| Formula | Space group | Method | Result |
|---|---|---|---|
| Tl2Sn3Se6 | #12 | r²SCAN+rVV10 | electrons per atom (filled shells, Se 4p) 4.4; band centre from the Fermi level (filled shells, Se 4p) -3.22 eV |
| CaLaFe2O6 | #11 | r²SCAN+U | electrons per atom (filled shells, La 5d) 1.2; band centre from the Fermi level (filled shells, La 5d) -3.37 eV; electrons per atom (filled shells, La 4f) 0.2; band centre from the Fermi level (filled shells, La 4f) -2.42 eV; electrons per atom (filled shells, Fe 3d) 5.6; band centre from the Fermi level (filled shells, Fe 3d) -5.99 eV |
| Y6RhSb2 | P-62m | r²SCAN+rVV10 | electrons per atom (filled shells, Y 4d) 2.1; band centre from the Fermi level (filled shells, Y 4d) -1.88 eV; electrons per atom (filled shells, Rh 4d) 8.3; band centre from the Fermi level (filled shells, Rh 4d) -2.61 eV; electrons per atom (filled shells, Sb 5s) 1.5; band centre from the Fermi level (filled shells, Sb 5s) -9.91 eV |
| Mn2Fe4Ge2C | #69 | r²SCAN | electrons per atom (filled shells, Mn 3d) 5.7; band centre from the Fermi level (filled shells, Mn 3d) -2.78 eV; electrons per atom (filled shells, Fe 3d) 6.7; band centre from the Fermi level (filled shells, Fe 3d) -2.70 eV; electrons per atom (filled shells, Ge 4s) 1.5; band centre from the Fermi level (filled shells, Ge 4s) -9.74 eV |
| Sc2Pt4AlGe | Amm2 | r²SCAN | electrons per atom (filled shells, Ge 4s) 1.5; band centre from the Fermi level (filled shells, Ge 4s) -9.53 eV; electrons per atom (filled shells, Ge 4p) 2.9; band centre from the Fermi level (filled shells, Ge 4p) -4.41 eV |
| K3Pb(HF2)F6 | #15 | r²SCAN | electrons per atom (filled shells, K 3p) 6.0; band centre from the valence band top (filled shells, K 3p) -8.99 eV; electrons per atom (filled shells, Pb 6s) 0.8; band centre from the valence band top (filled shells, Pb 6s) -5.73 eV; electrons per atom (filled shells, Pb 6p) 0.7; band centre from the valence band top (filled shells, Pb 6p) -2.57 eV |
| La5GeSe4 | I4/m | r²SCAN+rVV10 | electrons per atom (filled shells, La 5d) 2.0; electrons per atom (filled shells, La 4f) 0.2; band centre from the Fermi level (filled shells, La 4f) -2.26 eV; electrons per atom (filled shells, Ge 4s) 1.3; band centre from the Fermi level (filled shells, Ge 4s) -7.88 eV; electrons per atom (filled shells, Ge 4p) 3.0 |
| double perovskite Sr2NdSbO6 | - | r²SCAN | electrons per atom (filled shells, O 2p) 5.1; band centre from the valence band top (filled shells, O 2p) -1.46 eV |